Computed values

compound & case & functional & remark & result \\
\hline
AlH$_{2}$(N(CH$_{3}$)$_{2}$) on the Al-terminated Al$_{3}$Ta(110) surface & - & rev-vdW-DF2 & this method missed its lab check on binding energies & ΔG$_{ads}$ (harmonic approximation, 200 °C, 10 Pa) -1.05 eV; ΔG$_{ads}$ (harmonic approximation, 300 °C, 10 Pa) -0.76 eV; ΔG$_{ads}$ (harmonic approximation, 400 °C, 10 Pa) -0.48 eV \\
Si(001) surface with a 2×1 surface unit cell and H termination & reaction Si2H6(g) + H* → SiH3* + SiH4(g) (exchange with a surface group; the molecule's Si atom gives one of its own H atoms to the leaving group, and takes the surface's) at a surface Si atom, in-plane supercell area 2.36 nm² & transition-state theory on HSE06-D3(BJ)//r²SCAN+rVV10 & not checked against measurements & base-10 logarithm of the rate constant (s⁻¹) at 800 °C, with the adsorbed state as the initial state 4.0; base-10 logarithm of the rate constant (s⁻¹) at 1000 °C, with the adsorbed state as the initial state 5.4 \\